DFT results

AlN (P63mc), In migration by the interstitial mechanism, wurtzite, charge +1 / DFT (r2SCAN) (remark: r2SCAN's barrier changed by +0.47 eV from the smaller supercell to the larger, so it may not be converged in the cell's size) / migration barrier in the (0 0 1) plane 0.49 eV / upper-bound estimate of the three-dimensional migration energy barrier 1.83 eV